Within r2SCAN, BaCaPtSi3 (Fmmm) is found to have an Im ε_inter at ħω = 0.5 eV of 42, an Im ε_inter at ħω = 0.75 eV of 26, an Im ε_inter at ħω = 1 eV of 15, an Im ε_inter at ħω = 1.25 eV of 11, an Im ε_inter at ħω = 1.5 eV of 12 and an Im ε_inter at ħω = 2 eV of 11.